{"compound": "La8Ir3Pt2", "space_group": "P-1", "method": "r2SCAN", "states at the Fermi level [per eV per atom]": 0.76}
{"compound": "Ag₃NiCl₆", "space_group": "R-3", "method": "r2SCAN+U", "states at the Fermi level [per eV per atom]": 0.38}
{"compound": "Ba₂SrSbN", "space_group": "P4/mmm", "method": "r2SCAN+rVV10", "states at the Fermi level [per eV per atom]": 0.042}
{"compound": "CuAuZn4", "space_group": "C2/m", "method": "r2SCAN", "states at the Fermi level [per eV per atom]": 0.21}
{"compound": "Ba₆AgTe₂I₃", "space_group": "C2/m", "method": "r2SCAN+rVV10", "states at the Fermi level [per eV per atom]": 0.32}
{"compound": "ZrMo₃", "space_group": "P4/mmm", "method": "r2SCAN", "states at the Fermi level [per eV per atom]": 0.72}
{"compound": "SnGe3", "space_group": "P-4m2", "method": "r2SCAN", "states at the Fermi level [per eV per atom]": 0.024}
{"compound": "Y₅In₆", "space_group": "Immm", "method": "r2SCAN", "states at the Fermi level [per eV per atom]": 0.63}
{"compound": "Y4AuO7", "space_group": "C2/m", "method": "r2SCAN", "states at the Fermi level [per eV per atom]": 0.040}
{"compound": "La2RhZn7", "space_group": "P-4m2", "method": "r2SCAN", "states at the Fermi level [per eV per atom]": 0.57}
{"compound": "WMoRuRh", "space_group": "Pmmm", "method": "r2SCAN", "states at the Fermi level [per eV per atom]": 0.69}
{"compound": "Zr₃Ru₄P₄", "space_group": "Immm", "method": "r2SCAN", "states at the Fermi level [per eV per atom]": 0.42}
{"compound": "V₁₂CuAl₃", "space_group": "Pmmm", "method": "r2SCAN", "states at the Fermi level [per eV per atom]": 1.14}
{"compound": "Ba₃Pt₂In", "space_group": "P2₁/c", "method": "r2SCAN", "states at the Fermi level [per eV per atom]": 0.57}
{"compound": "Co2NiPd", "space_group": "P4/nmm", "method": "r2SCAN", "states at the Fermi level [per eV per atom]": 0.77}
{"compound": "TiBi4", "space_group": "Ibam", "method": "r2SCAN+rVV10", "states at the Fermi level [per eV per atom]": 0.57}
{"compound": "Sr₂PtGa₃Al₄", "space_group": "P-4m2", "method": "r2SCAN", "states at the Fermi level [per eV per atom]": 0.30}
{"compound": "ScHfCuZn", "space_group": "P4mm", "method": "r2SCAN", "states at the Fermi level [per eV per atom]": 0.84}
{"compound": "V3SiB4", "space_group": "Pmmm", "method": "r2SCAN", "states at the Fermi level [per eV per atom]": 0.42}
{"compound": "SrCa₂Ag₆", "space_group": "P6/mmm", "method": "r2SCAN", "states at the Fermi level [per eV per atom]": 0.35}
{"compound": "Ag2Te3", "space_group": "R-3m", "method": "r2SCAN+rVV10", "states at the Fermi level [per eV per atom]": 0.53}
{"compound": "ScZrTi", "space_group": "P-3m1", "method": "r2SCAN", "states at the Fermi level [per eV per atom]": 0.82}
{"compound": "TiVMoCo", "space_group": "P4mm", "method": "r2SCAN", "states at the Fermi level [per eV per atom]": 0.72}
{"compound": "TaAl₂", "space_group": "Cmcm", "method": "r2SCAN", "states at the Fermi level [per eV per atom]": 0.28}